Simulation summary

* orthorhombic Cu₆Zn₂Al (Immm, orthorhombic), spin-orbit: if heavy: DFT-r2SCAN ρph(300 K) along the best-conducting direction (r2SCAN, SOC-corrected where applicable) 3.72 uOhm cm, resistivity anisotropy ρ_max/ρ_min (r2SCAN, with any spin-orbit correction) 1.07, phonon-limited resistivity at 77 K from the Ziman formula (r2SCAN, including any spin-orbit correction) 0.62 uOhm cm, relative increase in electron-phonon resistivity with temperature at room temperature in r²SCAN (spin-orbit correction included, if any) 0.361 % per K, electron transport relaxation time τtr at room temperature (Drude model, r2SCAN, incl. any SOC correction) 16.2 fs, r²SCAN intraband plasma frequency with spin-orbit coupling correction, if any 8.88 eV
* tetragonal Zr₁₁Al₉ (P4̄, tetragonal): a learned potential, on a structure that the potential relaxed and DFT didn't V_MLIP (MLIP-relaxed geometry, not DFT-relaxed) 19.85 Å^3/atom, formation energy from a machine-learning potential on its own relaxed structure without DFT relaxation -0.432 eV/atom, machine-learned force field energy above the hull of competing phases (MLFF-optimised geometry, not optimised by DFT) 58 meV per atom
* FeAu2RhO4 (R-3m): r²SCAN+U magnetic moment per atom 0.00 μB per atom
* trigonal Ni₂Cr₂Ge₂O₉ (P3̄c1, trigonal): r²SCAN+U E_form -1.86 eV/atom
* hexagonal NaC₆ (P6/mmm, hexagonal): DFT-r2SCAN average volume per atom 10.4 Å^3/atom
* orthorhombic TmHF₂ (Pnma, orthorhombic): DFT-r2SCAN K0 91 GPa
* triclinic Ba₂La₂HfTi₃O₁₀N₂ (P1, triclinic): DFT-r2SCAN average volume per atom 13.0 Å^3/atom
* trigonal Hg₃O (P3₁21, trigonal): HSE06 with spin-orbit coupling HSE06+SOC band gap 0.62 eV, HSE06 spin splitting at the valence band maximum 21 meV, conduction-band-edge spin splitting calculated with HSE06 0.000 meV, HSE06 linear spin-splitting constant α_CBM 0.09 eV Å, Rashba-like share of the spin pattern at the bottom of the conduction band (HSE06 hybrid functional) 0.00 %, proportion of conduction band edge spin polarization along one axis, HSE06 hybrid functional 88 %
* Na5Sc3Se4 (P-3m1): DFT-r2SCAN K0 20 GPa
* tetragonal BeZnSn₂As₄ (I4̄, tetragonal): DFT-r2SCAN magnetic moment per atom 0.00 μB per atom
* trigonal MoZn₅ (P3̄m1, trigonal): DFT-r2SCAN E_form 0.00 eV/atom
* orthorhombic ThIrSb₃ (Pbcm, orthorhombic), (211)-oriented surface: DFT-r2SCAN work function φ 4.07 eV
* Pd6PH3 (P4mm), spin-orbit: if heavy: isotropic Eliashberg theory in r²SCAN isotropic Migdal–Eliashberg critical temperature 5.5 K
* CuSiB6 (Cmce): DFT-HSE06 calculated Eg (direct) 2.04 eV, density 3.67 g/cm³, formation energy with respect to competing phases 36 meV per atom
* AgZn2InTe4 (I-42m), temperature: 900, bands: hse06, carriers: electrons, doping: 19: phonons at Γ and the response to a field (r²SCAN+rVV10) static relative permittivity supplied to AMSET 11.2, effective polar phonon energy 22 meV
* monoclinic RaPbF₆ (P2₁/c, monoclinic): DFT-r2SCAN K0 47 GPa
* orthorhombic Ag₃Ru₄Te₈Cl₃ (Pmn2₁, orthorhombic), gap: own, wavelength: 365, period: 100, width: 30, height: 150: Meep, on r²SCAN wire-grid polarizer extinction ratio at 365 nm 36.8 dB, WGP transmittance at 365 nm 63 %
* B3 beryllium telluride: r²SCAN+rVV10 average volume per atom 22.4 Å^3/atom
* cubic ordered ZnSe₀.₂₅S₀.₇₅ (P4̄3m, cubic), temperature: 300: Boltzmann equation in PET-MAD, on a structure that the potential relaxed and DFT didn't average phonon thermal conductivity at room temperature from Boltzmann transport with an ML potential 21.84 W/m-K, κph at room temperature along the most thermally conductive direction, from the BTE using a machine learning potential (MLP) 21.84 W/m-K, lowest directional lattice thermal conductivity at room temperature from the Boltzmann transport equation with a machine-learning interatomic potential 21.84 W/m-K, lattice thermal conductivity anisotropy ratio κ_max/κ_min at room temperature (BTE, machine-learned potential) 1.00, orientation-averaged phonon thermal conductivity at room temperature excluding phonon-isotope scattering (BTE with MLIP force constants) 23.32 W/m-K, average phonon linewidth as a percentage of frequency at room temperature from a BTE calculation with a machine learning potential (MLP) 1.60 %
* orthorhombic SnMoO₄ (Pnna, orthorhombic): DFT-r2SCAN average volume per atom 13.9 Å^3/atom
* tetragonal InRhTeO₆ (P4₂nm, tetragonal): DFT-HSE06 magnetic moment per atom 0.00 μB per atom
* hexagonal WSiP₃ (P6₃/mmc, hexagonal): rev-vdW-DF2 density 5.63 g/cm³, formation energy with respect to competing phases 15 meV per atom
* triclinic Au₂Sb₂TeSe (P1̄, triclinic): r²SCAN+rVV10 average volume per atom 26.0 Å^3/atom
* orthorhombic PdPt₂P₆ (Pbca, orthorhombic): DFT-HSE06 calculated Eg 1.15 eV